Computed values

Task: estimate the r²SCAN result for TaNi4Rh (space group F-43m, cubic).
Answer: magnetisation μ0M 0.27 T and spin polarization at EF -23 %